Computed values

Compound; Space group; Case; Theory; Result; measured
TiSiN₂O; Cc, No. 9; (010) surface, film thickness 11.6 Å; DFT (PBE); electron affinity 3.40 eV; -
white tin (elemental tin); -; (100) surface, film thickness 11.9 Å; DFT-LDA; electron work function 4.43 eV; work function 4.4 eV ((100) face)
In₅P₄As; Cm, No. 8; S_P (site 3 of 4), substitution level 1/12; r2SCAN meta-GGA; "lattice parameter a 7.342 Å; lattice parameter b 4.233 Å; c 17.25 Å; mean dopant-site bond length (CN = 4) 2.658 Å; change in average atomic volume 1.140 %"; -
WPBr; R3m; -; PBE+D3(BJ); computed band gap E_g 0.00 eV; -
rock-salt NaCl; Fm-3m; (110) surface, 9.9 Å film; DFT (PBE); computed minimum direct band gap 4.318 eV; bulk NaCl (Fm-3m): band gap 8.97 eV
sapphire (aluminum(III) oxide); -; (0001) surface, film thickness 6.5 Å; HSE06@PBE; ionization energy 8.41 eV; -
HfSeS; P3̄m1, No. 164; -; PBE+D3(BJ); "lattice parameter a 3.654 Å; c 23.68 Å"; -
TiVFe2; P4/mmm; Sc substituting for Ti, under +1% of biaxial strain in the (001) plane, 25% Sc; AM05; "net spin magnetic moment per cell 2.017 μB; largest local magnetic moment (spin contribution) 0.395 μB"; -